First-principles data

PdMnO4 (C2/m) was studied in mBJ, where its net magnetization equals 0.50 μB/atom.
Within DFT (LDA), Ni3FeS4 (P-43m) ((001) plane strained biaxially by +2%) is found to have a net magnetization of 0.07 μB/atom.